Simulation summary

With BEEF-vdW, we obtain for Ni12ZnGe3 (Im-3m) (remark: doubtful: it includes the strain energy of another functional's geometry) a mixing energy relative to Ni3Ge and Ni3Zn in the Pm-3m structure of 2.578 meV per atom.